* 3C-SiC (F-43m), $\mathrm{Ga_{Si}}$, 3C polytype, charge 0, spin 1/2, about C3v symmetry, nucleus: C with 3 Si at 1.85 to 1.87 Å and 1 Ga at 1.98 Å, 3.29 Å from the atom with the most spin, mean of 3 alike: HSE06 hybrid DFT smallest-magnitude principal value of the ¹³C hyperfine tensor -2.77 MHz, middle principal component of the carbon-13 HFC tensor (ordered by magnitude) -2.88 MHz, ¹³C hyperfine principal value A$_{zz}$ (largest in magnitude) 13.9 MHz, core-polarization contribution to the ¹³C isotropic hyperfine coupling constant -6.22 MHz